Crystal  Functional  Remark  ion-clamped dielectric constant  Static relative permittivity
a-Si22.9Mg10.5Al4.1O62.5  r2SCAN+rVV10  a learned potential made the glass  2.43  6.01
amorphous germanium-tellurium-selenium (40 at.% Ge, 36 at.% Te and 24 at.% Se)  r2SCAN+rVV10  a learned potential made the glass  14.9  28.3
a-In36.7Zn4.1O59.2  r2SCAN+rVV10  a learned potential made the glass  4.49  16.9
amorphous silver-antimony-selenium (5 at.% Ag, 39 at.% Sb and 56 at.% Se)  r2SCAN+rVV10  a learned potential made the glass  11.3  27.5
a-SiBC:H (41 at.% Si, 23 at.% B, 25 at.% C and 11 at.% H, ρ = 2.275 g/cm³)  r2SCAN+rVV10  a learned potential made the glass  12.6  16.9
a-Si3.4Al2.4Te28O66.3  r2SCAN+rVV10  a learned potential made the glass  4.24  21.1
amorphous germanium-selenium (21 at.% Ge and 79 at.% Se)  r2SCAN+rVV10  a learned potential made the glass  6.22  7.70
amorphous indium-antimony-tellurium-selenium (17 at.% In, 12 at.% Sb, 63 at.% Te and 8 at.% Se)  r2SCAN+rVV10  a learned potential made the glass  16.3  40.4
amorphous Si65B35 oxynitride with 55% N  r2SCAN+rVV10  a learned potential made the glass  3.08  5.81
a-In26.5Zn16.9O56.6  r2SCAN+rVV10  a learned potential made the glass  4.52  14.7
a-Si22.5Mg16.3O61.2  r2SCAN+rVV10  a learned potential made the glass  2.50  6.56
a-In27.3Si8.2Zn3.5O60.9  r2SCAN+rVV10  a learned potential made the glass  3.88  13.5
a-Si18.8Al10.9Y6.5O63.8  r2SCAN+rVV10  a learned potential made the glass  2.71  7.80
amorphous Ga39Sn32In29 oxide  r2SCAN+rVV10  a learned potential made the glass  4.07  13.9
a-Al21.8Ca14.6Si5.4O58.2  r2SCAN+rVV10  a learned potential made the glass  2.77  9.03
amorphous germanium-arsenic-tellurium-selenium (29 at.% Ge, 21 at.% As, 42 at.% Te and 8 at.% Se)  r2SCAN+rVV10  a learned potential made the glass  14.1  20.9